DFT (r2SCAN) gives Sr5In5Sn (space group P-6m2) a strontium 4d density of states at the Fermi energy per eV per strontium atom of 0.36, an indium 5s density of states at the Fermi energy per eV per indium atom of 0.030, an indium 5p density of states at the Fermi energy per eV per indium atom of 0.38, a tin 5s density of states at the Fermi energy per eV per tin atom of 0.018 and a tin 5p density of states at the Fermi energy per eV per tin atom of 0.59.